Simulation summary

hydroxylated α-Al2O3(0001), with 15.3 bridging OH per nm², surface O atom (bonded to H and 2 Al, and to Al of the adsorbate; level with the adsorbate-free surface's top heavy atom; one of 2 alike) beside the adsorbed product of the step O-AlCl2* + H2O → O-AlCl(OH)* + HCl (earlier: AlCl3 monomer binds at O-H and loses Cl as HCl), coverage 0.73 per nm² by HSE06 ΔSCF on r2SCAN+rVV10 geometries (remark: its lab check passed, but had no case like this; the product may have lower forms) → core-level O 1s binding energy (from the vacuum level of the adsorbate-free surface, calibrated to one measured line) 536.50 eV, core-level O 1s binding-energy shift (relative to the substrate's own line) 2.35 eV
amorphous HfO<sub>2</sub> bearing 6.7 OH groups per square nanometer, surface O atom (bonded to 2 Hf; accepting an H bond from N; 1.4 Å below the adsorbate-free surface's top heavy atom) beside reacted Zr(NMe2)4 (turned into C8H25N4Zr (with H from the slab, on Hf and O)), θ = 0.84 nm⁻² by PBEsol ΔSCF on r2SCAN+rVV10 geometries (remark: its lab check passed, but had no case like this; one small patch, and a learned potential made the glass; other products may be lower) → core-level O 1s binding energy (from the vacuum level of the adsorbate-free surface, calibrated to one measured line) 534.35 eV, core-level O 1s binding-energy shift (relative to the substrate's own line) -0.16 eV
low-cristobalite SiO<sub>2</sub> (101) facet terminated by single silanols at 4.9/nm², surface O atom (bonded to Si, and to Si of the adsorbate; 0.1 Å above the adsorbate-free surface's top heavy atom) beside the adsorbed product of the step O-SiH2I* + H2O → O-SiH2(OH)* + HI (earlier: SiH2I2 binds at O-H and loses I as HI), θ = 0.61 nm⁻² by HSE06 ΔSCF on r2SCAN+rVV10 geometries (remark: its lab check passed, but had no case like this; the product may have lower forms) → core-level O 1s binding energy (from the vacuum level of the adsorbate-free surface, calibrated to one measured line) 537.93 eV, core-level O 1s binding-energy shift (relative to the substrate's own line) -0.02 eV